| compound | case | theory | remark | result |
|---|---|---|---|---|
| amorphous mixed oxide of indium, gallium and zinc in the atomic proportions 2:1:1 | O atom (bonded to 2 In and 1 Ga at 1.89 to 2.19 Å), defect-free, quenched sample 4 | r2SCAN | such values missed their lab check; a learned potential made the glass; the sign means little, as η is near 1 | ¹⁷O quadrupolar coupling constant C_Q 4.97 MHz; η (EFG) 0.96 |
| amorphous InGaZnO4 | O atom (bonded to 1 In, 2 Ga and 1 Zn; 3.26 Å from the defect) at an O vacancy holding one H (charge +1; as H on metal; the missing O was bonded to 1 In, 1 Ga and 1 Zn; nearest metals Ga at 2.0 Å, In at 2.3 Å, Zn at 2.5 Å, Ga at 2.8 Å and Ga at 3.2 Å) | r2SCAN | such values missed their lab check; a learned potential made the glass; the sign means little, as η is near 1 | ¹⁷O quadrupolar coupling constant C_Q -1.33 MHz; η (EFG) 0.95 |
| amorphous mixed oxide of indium, gallium and zinc in the atomic proportions 2:1:2 | O atom (bonded to 1 In and 3 Zn; 2.50 Å from the defect) at an O vacancy (charge +2; the missing O was bonded to 2 In and 1 Zn; nearest metals In at 2.1 Å, In at 2.4 Å, Zn at 2.7 Å, Ga at 3.1 Å and Zn at 3.4 Å) | LAK on r²SCAN geometries | such values missed their lab check; a learned potential made the glass | ¹⁷O quadrupolar coupling constant C_Q 3.05 MHz |
| amorphous mixed oxide of indium, gallium and zinc in the atomic proportions 1:3:2 | O atom (bonded to 1 In and 2 Ga; 3.21 Å from the defect) at an O vacancy holding one H (charge -1; as H on metal; the missing O was bonded to 2 Ga and 1 Zn; nearest metals Zn at 1.9 Å, Ga at 2.0 Å, Ga at 2.7 Å, Ga at 3.2 Å and In at 3.4 Å) | r2SCAN | such values missed their lab check; a learned potential made the glass; metals trap two of the electrons, and in HSE06 such forms are almost never as stable as charge +1 | ¹⁷O quadrupolar coupling constant C_Q 5.19 MHz; η (EFG) 0.49 |
| amorphous In-Ga-Zn oxide (In:Ga:Zn = 3:1:2) | O atom (bonded to 3 Ga; 3.04 Å from the defect) at interstitial H (charge -1; as a hydroxyl; nearest metals Ga at 2.5 Å, In at 2.8 Å, Zn at 2.8 Å, Zn at 3.2 Å and Ga at 3.3 Å) | HSE06 on r²SCAN geometries | such values missed their lab check; a learned potential made the glass; it may ionize in a larger cell; metals trap two of the electrons, and in HSE06 such forms are almost never as stable as charge +1 | ¹⁷O quadrupolar coupling constant C_Q 6.26 MHz |
| amorphous In-Ga-Zn oxide (In:Ga:Zn = 4:2:3) | O atom (bonded to 1 In, 1 Ga and 1 Zn; 2.93 Å from the defect) at an O vacancy holding one H (charge -1; as H on metal; the missing O was bonded to 1 In, 1 Ga and 1 Zn; nearest metals Zn at 1.8 Å, In at 1.8 Å, In at 2.8 Å, In at 2.9 Å and Ga at 3.1 Å) | r2SCAN | such values missed their lab check; a learned potential made the glass; metals trap two of the electrons, and in HSE06 such forms are almost never as stable as charge +1 | ¹⁷O quadrupolar coupling constant C_Q 5.94 MHz; η (EFG) 0.63 |
| amorphous In-Ga-O with In:Ga = 1:2 | O atom (bonded to 1 In and 2 Ga at 1.81 to 2.18 Å), defect-free, quenched sample 2 | r2SCAN | such values missed their lab check; a learned potential made the glass | ¹⁷O quadrupolar coupling constant C_Q 5.87 MHz; η (EFG) 0.42 |
| amorphous mixed oxide of indium, gallium and zinc in the atomic proportions 2:2:1 | O atom (bonded to 2 In, 1 Ga and 1 Zn at 1.84 to 2.44 Å), defect-free, quenched sample 8 | HSE06 on r²SCAN geometries | such values missed their lab check; a learned potential made the glass; the sign means little, as η is near 1 | ¹⁷O quadrupolar coupling constant C_Q 3.19 MHz |
| amorphous mixed oxide of indium, gallium and zinc in the atomic proportions 1:1:2 | O atom (bonded to 1 Ga and 2 Zn; 3.94 Å from the defect) at an O vacancy holding one H (charge -1; as H on metal; the missing O was bonded to 1 In, 1 Ga and 2 Zn; nearest metals Zn at 2.1 Å, In at 2.3 Å, Zn at 2.3 Å, Ga at 2.5 Å and Ga at 3.4 Å) | LAK on r²SCAN geometries | such values missed their lab check; a learned potential made the glass; metals trap two of the electrons, and in HSE06 such forms are almost never as stable as charge +1; includes a lasting rearrangement of the glass | ¹⁷O quadrupolar coupling constant C_Q 4.99 MHz |
| amorphous In-Ga-Zn oxide (In:Ga:Zn = 1:2:1) | O atom (neighbours Zn at 1.93 Å (which has 4 O), Ga at 1.96 Å (4 O), In at 2.14 Å (5 O), In at 2.58 Å (6 O); 2.04 Å from the defect) at an O vacancy holding one H (charge -1; as H on metal; the missing O was bonded to 1 In, 2 Ga and 1 Zn; nearest metals Ga at 1.8 Å, In at 2.0 Å, In at 2.2 Å, Zn at 2.5 Å and In at 3.2 Å) | LAK on r²SCAN geometries | such values missed their lab check; a learned potential made the glass; the structure isn't a minimum in HSE06; metals trap two of the electrons, and in HSE06 such forms are almost never as stable as charge +1 | ¹⁷O quadrupolar coupling constant C_Q 3.41 MHz; η (EFG) 0.70 |
| amorphous mixed oxide of indium, gallium and zinc in the atomic proportions 3:2:1 | O atom (bonded to 1 In, 2 Ga and 1 Zn at 1.92 to 2.37 Å), defect-free, quenched sample 1 | r2SCAN | such values missed their lab check; a learned potential made the glass | ¹⁷O quadrupolar coupling constant C_Q 2.88 MHz; η (EFG) 0.82 |
| amorphous Ga-Zn-O with Ga:Zn = 1:5 | O atom (bonded to 4 Zn; 2.80 Å from the defect) at interstitial H (charge -1; as H on metal; nearest metals Zn at 1.6 Å, Zn at 1.8 Å, Zn at 1.9 Å, Zn at 3.3 Å and Zn at 3.4 Å) | HSE06 on r²SCAN geometries | such values missed their lab check; a learned potential made the glass; usually not the lowest form at this charge | ¹⁷O quadrupolar coupling constant C_Q 4.34 MHz |
| amorphous Ga2O3 | O atom (bonded to 3 Ga; 3.30 Å from the defect) at an O vacancy (charge 0; the missing O was bonded to 3 Ga; nearest metals Ga at 1.3 Å, Ga at 1.7 Å, Ga at 3.0 Å, Ga at 3.2 Å and Ga at 3.3 Å) | LAK on r²SCAN geometries | such values missed their lab check; a learned potential made the glass; includes a lasting rearrangement of the glass | ¹⁷O quadrupolar coupling constant C_Q 4.66 MHz |
| amorphous In<sub>2</sub>O<sub>3</sub> | O atom (bonded to 5 In; to 4 In without the defect; 2.83 Å from the defect) at an O vacancy (charge +2; the missing O was bonded to 4 In; nearest metals In at 2.1 Å, In at 2.2 Å, In at 2.3 Å, In at 2.7 Å and In at 3.5 Å) | HSE06 on r²SCAN geometries | such values missed their lab check; a learned potential made the glass; the structure isn't a minimum in HSE06; includes a lasting rearrangement of the glass | ¹⁷O quadrupolar coupling constant C_Q -1.56 MHz |
| amorphous mixed oxide of indium, gallium and zinc in the atomic proportions 10:1:1 | O atom (bonded to 2 In and 1 Ga at 1.81 to 2.13 Å), defect-free, quenched sample 1 | HSE06 on r²SCAN geometries | such values missed their lab check; a learned potential made the glass | ¹⁷O quadrupolar coupling constant C_Q 4.91 MHz |
| amorphous In-Ga-Zn oxide (In:Ga:Zn = 4:1:1) | O atom (bonded to 2 In and 1 Ga at 1.93 to 2.15 Å), defect-free, quenched sample 1 | HSE06 on r²SCAN geometries | such values missed their lab check; a learned potential made the glass | ¹⁷O quadrupolar coupling constant C_Q 3.22 MHz |
| amorphous In-Zn oxide (In:Zn = 1:2) | O atom (bonded to 2 In and 2 Zn; 3.04 Å from the defect) at interstitial H (charge -1; as H on metal; nearest metals Zn at 1.7 Å, Zn at 1.8 Å, In at 2.1 Å, Zn at 3.1 Å and Zn at 3.7 Å) | HSE06 on r²SCAN geometries | such values missed their lab check; a learned potential made the glass; usually not the lowest form at this charge | ¹⁷O quadrupolar coupling constant C_Q 3.55 MHz |
| amorphous Ga-Zn-O with Ga:Zn = 5:1 | O atom (neighbours Ga at 1.82 Å (which has 5 O), Zn at 1.89 Å (4 O), Zn at 1.99 Å (3 O); 2.48 Å from the defect) at an O vacancy (charge 0; the missing O was bonded to 2 Ga and 2 Zn; nearest metals Zn at 1.6 Å, Ga at 1.6 Å, Zn at 2.2 Å, Ga at 2.3 Å and Ga at 3.2 Å) | LAK on r²SCAN geometries | such values missed their lab check; a learned potential made the glass | ¹⁷O quadrupolar coupling constant C_Q -4.69 MHz; η (EFG) 0.84 |
| amorphous Ga-Zn-O with Ga:Zn = 2:1 | O atom (bonded to 3 Ga at 1.88 to 1.94 Å), defect-free, quenched sample 2 | r2SCAN | such values missed their lab check; a learned potential made the glass | ¹⁷O quadrupolar coupling constant C_Q 5.99 MHz; η (EFG) 0.33 |
| amorphous In-Zn-O with In:Zn = 2:1 | O atom (bonded to 3 In at 2.01 to 2.37 Å), defect-free, quenched sample 1 | LAK on r²SCAN geometries | such values missed their lab check; a learned potential made the glass | ¹⁷O quadrupolar coupling constant C_Q 4.50 MHz |
| amorphous In-Zn-O with In:Zn = 1:1 | O atom (bonded to 4 In; 2.81 Å from the defect) at interstitial H (charge +1; as a hydroxyl; nearest metals In at 2.6 Å, Zn at 2.6 Å, In at 2.7 Å, In at 2.9 Å and In at 3.0 Å) | r2SCAN | such values missed their lab check; a learned potential made the glass; includes a lasting rearrangement of the glass | ¹⁷O quadrupolar coupling constant C_Q 3.07 MHz; η (EFG) 0.23 |
| amorphous In-Ga oxide (In:Ga = 3:1) | O atom (bonded to 4 In; to 3 In without the defect; 2.98 Å from the defect) at interstitial H (charge -1; as H on metal; nearest metals In at 1.8 Å, In at 1.9 Å, Ga at 3.1 Å, In at 3.2 Å and In at 3.4 Å) | LAK on r²SCAN geometries | such values missed their lab check; a learned potential made the glass; usually not the lowest form at this charge; includes a lasting rearrangement of the glass | ¹⁷O quadrupolar coupling constant C_Q 3.79 MHz |
| amorphous In-Ga-Zn oxide (In:Ga:Zn = 2:3:1) | O atom (bonded to 1 In and 2 Ga; 2.58 Å from the defect) at an O vacancy (charge +2; the missing O was bonded to 2 Ga and 1 Zn; nearest metals Zn at 1.6 Å, Ga at 2.4 Å, Ga at 2.7 Å, Zn at 3.5 Å and Ga at 3.5 Å) | LAK on r²SCAN geometries | such values missed their lab check; a learned potential made the glass | ¹⁷O quadrupolar coupling constant C_Q 4.26 MHz |
| amorphous In-Ga oxide (In:Ga = 2:1) | O atom (bonded to 3 In and 1 Ga at 1.96 to 2.27 Å), defect-free, quenched sample 2 | r2SCAN | such values missed their lab check; a learned potential made the glass | ¹⁷O quadrupolar coupling constant C_Q -2.40 MHz; η (EFG) 0.48 |